Simulation summary

monoclinic Mn4ZnSSeTe3 (Cm) by MACE-MPA-0 (machine-learned potential) (remark: not the ground state) => formation energy -0.3 eV per atom
orthorhombic Ti3GaC (Cmcm) by DFT (PBEsol) => formation energy -0.7 eV per atom
rhombohedral LaSc2N (R-3m) by r2SCAN meta-GGA => formation energy -1.0 eV per atom
MoPd6Zn (P4/mmm) by r²SCAN+rVV10 => formation energy -0.2 eV per atom